Simulation summary

- fluorite-type BaBr2: r²SCAN+rVV10 crystallographic density Dx 4.39 g/cm3, formation energy ΔEcp relative to the most competing phases 23 meV/atom, cohesive energy Ec 4.26 eV/atom [measured: BaBr2 (Pnma): density = 4.78 g/cm³ (printed as specific gravity), cohesive energy = 4.04 eV per atom (heats of formation)]
- rhombohedral H3LiMg (space group R3c): r²SCAN crystallographic density Dx 1.22 g/cm3, formation energy ΔEcp relative to the most competing phases 9 meV/atom, cohesive energy Ec 2.40 eV/atom
- GdSeI (space group Pmmn): r²SCAN+rVV10 total magnetic moment per atom 0.0 μ_B/atom
- nitratine (NaNO3) (space group R-3c): r²SCAN stabilisation energy of the self-trapped hole relative to the delocalised hole 0.96 eV, energy of the self-trapped hole level above the valence band maximum 2.08 eV
- cubic LuNaO2 (space group Fd-3m): r²SCAN formation energy from the elements -3.1 eV/atom
- ZnIn2S4 (space group P21/m): HSE calculated band gap 2.5 eV [measured: ZnIn2S4 (phase not stated): band gap = 2.6 eV (single crystal, photoelectric measurements)]
- monoclinic BiLiO3 (space group C2/m): r²SCAN+rVV10 atomic volume 13 Å^3/atom
- YHf2W3Re3 (space group P-3m1): r²SCAN atomic volume 18 Å^3/atom